* C38-type AlGeMn: SevenNet-0 (machine-learned potential) heat of formation -0.24 eV/atom
* CoAgAl2 intermetallic (space group P4/mmm): DFT-LDA (remark: doubtful: it includes the strain energy of another functional's geometry) heat of formation -0.38 eV/atom